{"formula": "clean (111) facet of Pt", "case": "bis(dimethylamino)dimethylsilane adsorbed, 1.07 nm² periodic slab model", "xc": "r2SCAN+rVV10", "remark": "its electronic state is in doubt", "d_min(N_molecule–Pt_surface) [Å]": 2.23, "largest Si-N bond stretch on adsorption [%]": 5, "net molecular charge in the adsorbed state (Bader partitioning) [e]": 0.39}